Crystal	Case	Method	Remark	Result
the reaction Al(CH3CH(CH2)CH3)F2* → Al(CH3CH(CH2)CH3)F* + F* on Al-terminated D023-ZrAl3(110)	-	rev-vdW-DF2	this method puts whole depositions too far uphill	ΔE_rxn (species adsorbed separately) 0.25 eV
step Al(N,N'-dimethylacetamidinate)* → Al* + N,N'-dimethylacetamidinate* on Co(0001)	Me-amd: N,N'-dimethylacetamidinate	RPBE//rev-vdW-DF2	this method puts whole depositions too far uphill	ΔE_rxn (species adsorbed separately) 1.79 eV
amorphous SiOCN with 11% H (modelled as Si40O40N18C10H14)	reaction Si-C + HBr → Si-Br + H-C of one molecule with one Si-C bond, at one 1.88 Å bond picked as typical, with the attacked Si bonded to 2 O, 1 N and 1 C, and the leaving C to 2 H and 2 Si at angles of 106°, 106° and 129° to the bond	r²SCAN on r²SCAN+rVV10 geometries	the same calculation in r2SCAN+rVV10 missed its lab check on reaction energies; the glass is a bond-switching model	ΔrE relative to the infinitely separated molecule and glass, negative if exoergic 1.28 eV
the reaction Al(Me-amd)I* → Al(Me-amd)* + I* on Al-terminated NiAl(100)	Me-amd: N,N'-dimethylacetamidinate	optB88-vdW//rev-vdW-DF2	this method puts whole depositions too far uphill	ΔE_rxn (species adsorbed separately) -0.11 eV